First-principles data

| Compound | Space group | System | Functional | Remark | Result |
|---|---|---|---|---|---|
| Ta at the Σ5 (001) twist boundary in face-centred cubic Ir | - | one solute atom per 0.74 nm² | PBEsol | only its sign in r2SCAN was checked against measurements | Rice-Wang change in cleavage work per impurity atom (negative when embrittling), impurity at its minimum-energy site on either cleaved surface -0.11 eV |
| a-InGaZnO4 with OH (reconstructed) + 5.2 HCl nm⁻² | - | recoil ejection of H2O from the surface, kick along the outward normal to the group H2O as a whole, which has no covalent bonds to the surface and whose O lies 1.08 Å below the highest atom, 1.16 nm² cell at 0 K, one trajectory after a recoil of 1.122 eV | r2SCAN molecular dynamics | may be off, as the trajectory didn't conserve energy well; a learned potential made the glass | peak force opposing H2O ejection 0.69 eV/Å; increase in H2O height at maximum force F_max 0.44 Å; polar emission angle of H2O on clearing the surface 4 degrees; parallel kinetic energy E∥ of H2O on clearing the surface 0.00 eV; kinetic energy of the H2O group about its centre of mass as it comes free 0.01 eV; E_kin of the slab at the instant the ejected H2O clears the surface 0.16 eV |
| SiH3Cl* → SiH3* + Cl* step on a NiSi(111) slab with Ni/Si termination and 0.6 iPr-dad per nm² already adsorbed | - | 1.54 nm² cell, iPr-dad: 1,4-diisopropyl-1,4-diazabutadiene | harmonic transition-state theory on optB88-vdW//rev-vdW-DF2 | the same calculation in rev-vdW-DF2 missed its lab check on clean surfaces' barriers; an adsorbed state may be short-lived; the saddle is mainly another motion than the bond's breaking; further bonds break past the saddle | log10 of the rate constant of the forward reaction in s⁻¹ at 200 °C 9.2; log10 of the rate constant of the forward reaction in s⁻¹ at 300 °C 9.6; log10 of the rate constant of the forward reaction in s⁻¹ at 400 °C 9.9 |
| a-SiOₓ (x = 1.75, Si40O70 model) | - | reaction Si-Si + NH3 → Si-NH2 + H-Si of one molecule with one Si-Si bond, at one 2.32 Å bond picked as typical, with the attacked Si bonded to 3 O and 1 Si, and the leaving Si to 2 O and 2 Si at angles of 106°, 106° and 117° to the bond | rev-vdW-DF2 on r2SCAN+rVV10 geometries | barely checked against measurements; the glass is a bond-switching model; probably about 0.2 eV too low, to judge by coupled cluster on molecules; the search may have missed a lower form | TS energy (relative to the isolated molecule and bare glass) 2.77 eV |
| the fourth transition state in the aqueous cleavage of the Si-N bond of Si(NH2)2(OH)-NH2 (a cluster model of silicon nitride) by F⁻ | - | 3 further explicit waters, etchant at 1 mol/L, associative path; at this point: Si-N breaks | ωB97M-V/SMD//B3LYP-D4 | - | Wiberg index of the scissile Si–N bond to the leaving group 0.20; IAO-derived charge of the silicon center 1.80 e; partial charge on the leaving nitrogen from intrinsic atomic orbital analysis -0.81 e |
| reaction MoH2Cp2* → MoHCp2* + H* on Si-terminated tetragonal MoSi2(112) precovered with 6.1 Cl per nm² | - | 1.65 nm² cell | RPBE//rev-vdW-DF2 | the surface itself rearranges; the layer rearranges into a higher form than its reference, and a lower one may exist; the search may have missed a lower arrangement of the layer; may include a further rebuilding of the surface; getting through the layer probably has a higher barrier; it binds differently on the clean surface | change in transition-state energy from the clean surface, with both energies relative to the gas 1.67 eV |
| half-monolayer (2×1) phase of O in triply coordinated sites on W(110) | - | C atom (in C5MoO5; bonded to O and Mo; one of 5 alike) of reacted Mo(CO)6 (split into C5MoO5 (on O) and CO (on W)), coverage 0.88 per nm² | r2SCAN ΔSCF on r2SCAN+rVV10 geometries | its lab check passed, but had no case like this; other products may be lower | EB(C 1s) (EF = 0, calibrated to one experimental line) 286.09 eV |
| In_P near the Al2O3/InP(001) interface with In termination of the InP | - | 7.8 Å into the InP from interface 2, the lower cation-terminated (001) face of InP against Al2O3, at a site bonded to 4 In | HSE06 | one site in one model; a metastable level; includes a wider rearrangement of the stack; this method missed its lab check | ε(+3/+2) − E_VBM, InP 0.09 eV; CTL (+3/+2) depth below the InP CBM 1.23 eV; thermodynamic transition level ε(+3/+2) relative to the valence band maximum of amorphous Al2O3 1.33 eV; Ec − E(+3/+2), amorphous Al2O3 4.11 eV |
| aqueous cleavage of the Si-O bond of the silicon oxynitride cluster model Si(NH2)2(OH)-OSiH3 by HF2⁻ with NH4⁺ | - | 3 further explicit waters, etchant at 1 mol/L, its parts already together, associative path | ωB97M-V/C-PCM//B3LYP-D4 | this method missed its lab check; probably overstates the barrier, as another protonated group would leave first | ΔG‡(25 °C, largest rise from reactants or any earlier minimum) 88.2 kJ mol⁻¹; log10 of the Eyring rate constant per bond (s⁻¹) at 25 °C and 1 M preassociated etchant -2.7 |
| gaseous Hf(SiCl3)(NMe2)3 | - | name: tris(dimethylamido)(trichlorosilyl)hafnium | binary-encounter-Bethe (BEB) theory on G0W0 levels//ωB97X-D3(BJ) | not checked against measurements | total cross section for ionization by electron impact at 10 eV 0.778 Å²; total cross section for ionization by electron impact at 12 eV 2.61 Å²; total cross section for ionization by electron impact at 15 eV 7.65 Å²; total cross section for ionization by electron impact at 20 eV 17.8 Å²; total cross section for ionization by electron impact at 30 eV 31.8 Å²; total cross section for ionization by electron impact at 50 eV 42.5 Å² |
| zb-ZnS(110) at one H2S per top-layer Zn, with 1/3 of the H2S dissociated into SH and H | - | reaction S-H* + ZnEt2 → S-ZnEt* + C2H6 (first ligand exchange), 1.22 nm² cell | r2SCAN+rVV10 | not checked against measurements; the reference surface relaxed to a lower form | binding energy before reaction (negative if bound) -0.73 eV; E_rxn (separated products vs. separated reactants) -2.22 eV; reaction energy at the most stable site found, from separated reactants to separated products -2.61 eV; reaction energy excluding product desorption (separated reactants to adsorbed products) -2.47 eV; desorption energy of the gaseous product 0.25 eV |
| the gas-phase oxidative addition Rh(hfac)(CO) + H2O → RhH(hfac)(OH)(CO) | - | hfac: hexafluoroacetylacetonate | PBE0-D3(BJ)//ωB97X-D3(BJ) | the same calculation in ωB97M-V missed its lab check on transition metals' reaction enthalpies; a species has a lower, rearranged form | ΔH_rxn at 298 K -23.2 kJ mol⁻¹ |
| gaseous AlH(PH3) | - | name: hydrido(phosphine)aluminium | binary-encounter-Bethe (BEB) theory on G0W0 levels//ωB97X-D3(BJ) | not checked against measurements | total cross section for ionization by electron impact at 8 eV 0.277 Å²; total cross section for ionization by electron impact at 10 eV 1.29 Å²; total cross section for ionization by electron impact at 12 eV 2.46 Å²; total cross section for ionization by electron impact at 15 eV 4.05 Å²; total cross section for ionization by electron impact at 20 eV 6.59 Å²; total cross section for ionization by electron impact at 30 eV 9.22 Å² |
| fluorinated monoclinic HfO2(001), with 7.6 bridging F per nm² | - | N atom (bonded to 2 C and Si, and to Hf of the surface) of intact adsorbed SiMe2(NMe2)2, coverage 0.95 per nm² | r2SCAN ΔSCF on r2SCAN+rVV10 geometries | not checked against measurements; one of several forms of this termination; the surface is metastable, as it has a lower form | ΔBE(N 1s) relative to N bonded to 2 C and 1 Si in Me2Si(NMe2)2(g) 0.96 eV; N 1s BE shift (initial-state only, vs. N bound to 2 C and Si in (Me2N)2SiMe2 gas) 2.37 eV; relaxation part of the N 1s BE shift with respect to N bonded to 2 C and one Si in gas-phase BDMADMS -1.41 eV |
| h-boron nitride | - | carbon-carbon pair (C_N–C_N), at the measured lattice, charge +1, spin 1/2, about C2v symmetry, nucleus: B with 3 N at 1.43 to 1.46 Å, 2.92 Å from the atom with the most spin, mean of 2 alike | r2SCAN on HSE06 geometries | - | boron-11 quadrupole coupling constant (QCC) 3.81 MHz; spin density integrated over the atom's Voronoi cell 0.006 electrons |
| gaseous NbCl3 | - | name: niobium trichloride | binary-encounter-Bethe (BEB) theory on G0W0 levels//ωB97X-D3(BJ) | not checked against measurements | total cross section for ionization by electron impact at 70 eV 15.2 Å²; total cross section for ionization by electron impact at 100 eV 14.5 Å²; total cross section for ionization by electron impact at 200 eV 11.2 Å²; total cross section for ionization by electron impact at 500 eV 6.43 Å²; total cross section for ionization by electron impact at 1000 eV 3.86 Å² |
| quartz-type germanium dioxide | - | fluorine-hydrogen pair (F_O–H_i), charge +1, spin 1/2, about C1 symmetry, nucleus: O with 2 Ge at 1.76 Å, 1.76 Å from the atom with the most spin | PBEsol on HSE06 geometries | this charge is never the stable one | ¹⁷O hyperfine coupling (Axx + Ayy + Azz)/3 -53.5 MHz; ¹⁷O anisotropic HFCC A_aniso (A∥ = A_iso + 2A_aniso) -18.7 MHz; CQ(¹⁷O) -6.36 MHz; spin density integrated over the atom's Voronoi cell 0.113 electrons |
| HfZrO4 | Pc | La on Hf's site next to Ta on Hf's site, polar orthorhombic phase, Hf and Zr in alternate (001) planes, charge +1, spin 1/2, about C1 symmetry, nucleus: Zr with 7 O at 2.01 to 2.33 Å, 2.1 Å from the atom with the most spin | HSE06 | a lower, rearranged state exists | ⁹¹Zr nuclear quadrupole coupling constant (NQCC) -19.5 MHz; EFG asymmetry parameter η 0.40; spin density integrated over the atom's Voronoi cell -0.013 electrons; s-orbital spin population in the atom's PAW sphere -0.003 electrons; integrated d spin density inside the atomic PAW sphere -0.010 electrons |
| interfacial Ge dangling bond (Si₂Ge back-bonds) at SiO2 on unstrained Si0.25Ge0.75(001) | - | 1.4 Å into the Si0.25Ge0.75 from interface 1, total charge 0, reaction: Ge• + NH3 → Ge-NH2 + H | HSE06 | one path at one site in one model; the bonds that change differ from those named; the released atom ends up bonded, not free; an end point may not be fully relaxed; the path dips below its start; the products have a lower arrangement; not checked against measurements | reaction energy (negative = exothermic) 0.63 eV |
| Pd2Al3 | P-3m1, no. 164 | free-standing (11-20) slab, 1.48 nm thick,, 7 atomic layers, 300 K, current along [1-100] | PBEsol on rescaled r2SCAN geometries | not checked against measurements | width-normalized ballistic conductance at ΔEF = -0.2 eV 9.93 G₀/nm; width-normalized ballistic conductance at ΔEF = -0.1 eV 10.4 G₀/nm; width-normalized ballistic conductance at ΔEF = +0.1 eV 9.50 G₀/nm; width-normalized ballistic conductance at ΔEF = +0.2 eV 9.80 G₀/nm |
| (110)-oriented silicon with hydrogen surface termination outside the reaction site | - | band of the bend of SiH bonded to Ge and two Si (2 modes per cell) at the reacting site after the step SiH2Cl2(g) → SiH2Cl* + Cl* (at two bonded surface atoms (bare Si and bare Ge)), 1.3 nm² cell | PBEsol | the product may have lower forms | harmonic band position averaged over modes with intensities as weights 590 1/cm |
| gaseous InH2(NH3) | - | name: amminedihydridoindium | binary-encounter-Bethe (BEB) theory on G0W0 levels//ωB97X-D3(BJ) | this method missed its lab check | total electron ionization (EI) cross-section maximum 9.28 Å² |
| β-gallium oxide | C2/m, no. 12 | beryllium-indium pair (Be_Ga–In_Ga), charge +1, spin 1, on the Ga site with 4 O at a mean 1.84 Å and the Ga site with 6 O at a mean 2.00 Å, about C1 symmetry, nucleus: Ga with 4 O at 1.82 to 1.93 Å, 3.2 Å from the atom with the most spin | r2SCAN on HSE06 geometries | the sign means little, as η is near 1 | CQ(⁶⁹Ga) 27.3 MHz |
| hydroxylated Y2O3 (bixbyite) (111), 3.1 bridging OH/nm^2 | - | reaction O-H* + Ti(NMe2)4 → O-Ti(NMe2)3* + HNMe2 (first ligand exchange), 1.94 nm² cell | rev-vdW-DF2//r2SCAN+rVV10 | r2SCAN+rVV10 missed its lab check on barriers; a higher saddle may lie on the way | relative energy of the transition state (zero = separated reactants) -0.75 eV; reverse reaction barrier relative to the adsorbed product state 1.26 eV |